DFT results

[rev-vdW-DF2] TiCpCl adsorbed on Al-terminated γ-TiAl(110): Ti-Cl bond length within the adsorbate = 2.48 Å